{"formula": "clean (001) surface of silicon with 2×1 periodicity", "case": "reaction Si2H6(g) → Si2H5* + H* (dissociative adsorption; Si2H5 goes to the Ge atom and H to the Si atom) at the two atoms of one dimer (bare Si and bare Ge), 2.36 nm² supercell", "xc": "r2SCAN+rVV10", "Si-Ge distance at the transition state (a bond that the reaction forms) [Å]": 2.86, "H-Si distance at the transition state (a bond that the reaction forms) [Å]": 1.59, "Si-H distance at the transition state (a bond that the reaction breaks) [Å]": 1.76, "lower bound on the transition state's imaginary frequency [cm-1]": 134}